{"compound": "Cu diffusion along the (11-23)[1-100] symmetric tilt grain boundary in hcp Ru", "method": "PBEsol", "remark": "the same calculation in r2SCAN missed its lab check", "substitutional copper energy relative to the most stable copper state there [eV]": 0.00, "energy of the Cu–vacancy pair on the Ru lattice sites above the Cu ground-state configuration there [eV]": 1.71, "interstitial or interstitialcy Cu defect energy, with the most stable Cu state there as zero [eV]": 1.36}
{"compound": "diffusion of copper along the Σ3 (111)[1-10] symmetrical tilt grain boundary in face-centered cubic aluminum", "method": "RPBE", "remark": "the same calculation in r2SCAN missed its lab check", "substitutional copper energy relative to the most stable copper state there [eV]": 0.00, "energy of the Cu–vacancy pair on the Al lattice sites above the Cu ground-state configuration there [eV]": 0.56, "interstitial or interstitialcy Cu defect energy, with the most stable Cu state there as zero [eV]": 1.32}